| crystal | space group | theory | remark | magnetic moment per atom [μB per atom] |
|---|---|---|---|---|
| L12 InLa$_3$ | - | PBEsol | - | 0.0 |
| GeO$_8$Pb$_6$ | F-43m | r²SCAN | - | 0.0 |
| ZrTi2C3 | P-3m1 | r²SCAN | - | 0.0 |
| Bi$_6$O$_8$S | R-3 | HSE06 | - | 0.0 |
| Ca$_7$Cu$_{16}$MoS$_{16}$ | C2/m | r²SCAN | the magnetic order is undecided | 0.1 |
| ordered Ga$_{0.75}$Al$_{0.25}$P | I-42m | r²SCAN | - | 0.0 |
| ZrTi2Ni9 | R-3m | r²SCAN | - | 0.0 |
| AlCaO$_4$Y | R3m | r²SCAN | - | 0.0 |
| InAlAs2 | R3m | HSE06+D3 | - | 0.0 |
| FeO$_6$V$_2$ | C2/c | r2SCAN+U | - | 0.0 |
| NaAg3Ta12O32 | P222 | HSE06 | - | 0.0 |
| TlSbF6 | R-3m | r2SCAN+U | - | 0.0 |
| TlY$_3$ | P6$_3$/mmc | r²SCAN | - | 0.5 |
| Ge$_2$LiTe$_3$ | C2/m | r2SCAN+rVV10 | - | 0.0 |
| Ca$_{16}$O$_{48}$SbSn$_{15}$ | P-1 | r2SCANh | - | 0.0 |
| InS$_2$Ti | R-3m | r²SCAN | - | 0.0 |
| La$_2$O$_{12}$W$_3$ | C2/c | HSE06 | - | 0.0 |
| GaKTe$_2$ | I-42d | r²SCAN | - | 0.0 |
| N$_2$NbZr | P4/mmm | r²SCAN | - | 0.0 |
| PtS2 | P-3m1 | HSE06 | - | 0.0 |
| Sn$_2$Zr | Fddd | r2SCAN+rVV10 | - | 0.0 |
| Rb2Se5 | P212121 | r2SCAN+rVV10 | - | 0.0 |
| BaCuO$_2$ | Cmcm | r²SCAN | - | 0.0 |
| MoO$_6$Sc$_2$ | P4$_2$/mnm | r2SCAN+rVV10 | - | 0.0 |